HSE06 ΔSCF on r2SCAN geometries gives C at the S position paired with C at the S position in 2H-molybdenum(IV) sulfide (P6₃/mmc) (2H polytype, at the measured lattice, charge 0, atom: Mo with 2 C at 2.02 to 2.03 Å and 4 S at 2.40 Å, 2.0 Å from the defect) (remark: such values missed their lab check, which had only other elements) a ΔBE(Mo 3d) vs. defect-free bulk of -0.36 eV.